[r2SCAN+rVV10] Ca1 Ge1 Sr1 in Pnma, no. 62: hole effective mass in the heaviest direction = 4.57 m0, energy separation to the next band at the valence band maximum = 0.16 eV, minimum CB to CB+1 separation ΔE_min around the CBM = 0.67 eV, minimum splitting between the top two valence bands near the VBM = 0.00 eV, larger of the average electron and hole effective masses = 0.70 m0, contrast in directionality between electrons and holes = 13.9
[r2SCAN+rVV10] Al1 S3 Si1 in C2/m, no. 12: hole effective mass in the heaviest direction = 3.24 m0, energy separation to the next band at the valence band maximum = 1.01 eV, minimum CB to CB+1 separation ΔE_min around the CBM = 0.00 eV, minimum splitting between the top two valence bands near the VBM = 0.81 eV, average in-plane hole effective mass = 1.33 m0
[r2SCAN+rVV10] Au1 Bi1 K2 in Cmcm, no. 63: hole effective mass in the heaviest direction = 2.13 m0, energy separation to the next band at the valence band maximum = 0.68 eV, minimum CB to CB+1 separation ΔE_min around the CBM = 0.17 eV, minimum splitting between the top two valence bands near the VBM = 0.45 eV, larger of the average electron and hole effective masses = 1.47 m0, contrast in directionality between electrons and holes = 4.0
[r2SCAN+rVV10] GaTeI in Pnnm: hole effective mass in the heaviest direction = 39.04 m0, energy separation to the next band at the valence band maximum = 0.01 eV, minimum CB to CB+1 separation ΔE_min around the CBM = 0.00 eV, minimum splitting between the top two valence bands near the VBM = 0.00 eV, mean conduction-band effective mass parallel to the layers = 0.31 m0
[DFT (r2SCAN)] F4 K3 Tl1 in Pm-3m, no. 221: hole effective mass in the heaviest direction = 0.61 m0, energy separation to the next band at the valence band maximum = 2.87 eV, minimum CB to CB+1 separation ΔE_min around the CBM = 1.09 eV, minimum splitting between the top two valence bands near the VBM = 2.77 eV, larger of the average electron and hole effective masses = 0.74 m0, ⟨m*⟩(heavier carrier)/⟨m*⟩(lighter carrier) = 1.22
[r2SCAN+rVV10] B1 AgBr: hole effective mass in the heaviest direction = 0.66 m0, energy separation to the next band at the valence band maximum = 0.00 eV, minimum CB to CB+1 separation ΔE_min around the CBM = 5.00 eV, minimum splitting between the top two valence bands near the VBM = 0.00 eV, maximum electron or hole effective mass over all directions = 0.66 m0, DOS effective mass (electron or hole, whichever is larger) = 5.19 m0 [experimental value: hole mass 1.1 m_e (polaron mass, cyclotron resonance)]
[DFT (r2SCAN)] Na1 O2 Sb1 in C2/c, no. 15: hole effective mass in the heaviest direction = 3.13 m0, energy separation to the next band at the valence band maximum = 1.06 eV, minimum CB to CB+1 separation ΔE_min around the CBM = 1.59 eV, minimum splitting between the top two valence bands near the VBM = 0.71 eV
[r2SCAN+rVV10] CuTeSeCl in P21/c: hole effective mass in the heaviest direction = 5.63 m0, energy separation to the next band at the valence band maximum = 0.10 eV, minimum CB to CB+1 separation ΔE_min around the CBM = 0.00 eV, minimum splitting between the top two valence bands near the VBM = 0.00 eV, minimum in-plane hole mass mh* = 1.66 m0, in-plane hole effective mass anisotropy (max/min) = 1.1
[DFT (PBE)] Cd1 Ge1 Li2 O4 in Pmn21, no. 31: hole effective mass in the heaviest direction = 18.07 m0, valence-band DOS effective mass = 8.14 m0, energy separation to the next band at the valence band maximum = 0.00 eV, minimum splitting between the top two valence bands near the VBM = 0.00 eV
[DFT (r2SCAN)] HfZrSn2O8 in P2: hole effective mass in the heaviest direction = 9.20 m0, energy separation to the next band at the valence band maximum = 0.11 eV, minimum CB to CB+1 separation ΔE_min around the CBM = 1.22 eV, minimum splitting between the top two valence bands near the VBM = 0.00 eV
[DFT (r2SCAN)] Al2 Hg1 S4 in Fd-3m, no. 227: hole effective mass in the heaviest direction = 0.70 m0, energy separation to the next band at the valence band maximum = 0.00 eV, minimum CB to CB+1 separation ΔE_min around the CBM = 0.37 eV, minimum splitting between the top two valence bands near the VBM = 0.00 eV
[r2SCAN+rVV10] Mg2 N2 Sr1 in P63/mmc, no. 194: hole effective mass in the heaviest direction = 4.47 m0, energy separation to the next band at the valence band maximum = 0.19 eV, minimum CB to CB+1 separation ΔE_min around the CBM = 1.51 eV, minimum splitting between the top two valence bands near the VBM = 0.10 eV, abs(Ec↑ − Ec↓) = 0.00 eV, abs(Ev↑ − Ev↓) = 0.00 eV